amorphous InGaZnO4 with a low mass density of 5.24 g cm⁻³, O atom (bonded to 1 In, 1 Ga and 1 Zn; 3.32 Å from the defect) at an O vacancy holding one H (charge -1; as H on metal; the missing O was bonded to 2 Ga and 1 Zn; nearest metals Ga at 1.8 Å, Ga at 1.9 Å, Zn at 2.4 Å, Zn at 3.1 Å and Zn at 3.3 Å) by HSE06 on r²SCAN geometries (remark: such values missed their lab check; a learned potential made the glass; metals trap two of the electrons, and in HSE06 such forms are almost never as stable as charge +1) => oxygen-17 quadrupolar coupling C_Q 5.62 MHz